DFT results

CrCo7Ga16 in P4/mmm was studied in r²SCAN, where its largest atomic moment equals 2.90 μB, its magnetisation equals 0.00 T, its size of the spin polarisation at Fermi level equals 0.00 % and its lead of parallel spins over the best other order equals -6 meV per magnetic atom. Within r²SCAN, Zn2MnAlO4(OH)6 in P31m is found to have a computed band gap of 1.9 eV. Mn4AlSnGe in P4mm was studied in r²SCAN (remark: the magnetic order is undecided), where its largest atomic moment equals 3.93 μB, its magnetisation equals 0.06 T, its size of the spin polarisation at Fermi level equals 40 % and its lead of parallel spins over the best other order equals -76 meV per magnetic atom. NiPd2 in P-3m1 was studied in r²SCAN, where its shear modulus equals 69 GPa and its Young's modulus equals 184 GPa. orthorhombic Zn8Cd14Ag22S9 in Amm2 was studied in r²SCAN+rVV10, where its formation energy equals -0.3 eV per atom. Within PBEsol+DMFT at 600 K, cubic MoCa2O4 in Fd-3m (double counting: following, bands: pbesol, kelvin: 600) is found to have a magnetic ions' share of the states at the poorer edge of that gap of 71 %. Ti2WO6 in P21/c was studied in r²SCAN+U, where its net magnetic moment equals 0.0 μB per atom. Within r²SCAN, orthorhombic CoMn3 in Immm is found to have a shear modulus of 68 GPa and a Young's modulus of 170 GPa. Within HSE06, orthorhombic tantalum(V) nitride in Cmcm is found to have a computed least direct gap of 2.49 eV, a density of 10.00 g/cm³ and an energy above competing phases of -94 meV/atom. Experimentally, it has a density of 9.85 g/cm³. Within r²SCAN, tetragonal CrGe2 in I4/mcm is found to have a shear modulus of 75 GPa and a Young's modulus of 165 GPa. monoclinic AlAu6Si in P21 was studied in r²SCAN, where its net magnetic moment equals 0.0 μB per atom. hexagonal Ni3Co3P2S in P-62m was studied in r²SCAN, where its volume equals 11 Å³ per atom. Within r²SCAN, Li2Ti2VN5 in Cmc21 is found to have a density of 3.58 g/cm³, an energy above competing phases of 42 meV/atom and a cohesive energy of 5.45 eV/atom. monoclinic Mg8Bi2Te5 in C2 (carriers: holes) was studied in PBEsol, with HSE06's band energies, where its hole mobility from full matrix elements, along the best axis equals 29 cm²/(V s), its weighted hole mobility, the mobility times the density-of-states mass to the power 3/2 equals 22 cm²/(V s), its momentum relaxation time of holes equals 15 fs, its size of the Seebeck coefficient with 10¹⁸ holes per cm³, by that model equals 490 μV/K and its holes' density-of-states mass on HSE06's bands equals 1.15 mₑ. Within r²SCAN, PbZn2O4 in Imma is found to have a formation energy of -1.3 eV per atom. rhombohedral GaHgTe2 in R-3m was studied in r²SCAN, where its formation energy equals -0.2 eV per atom.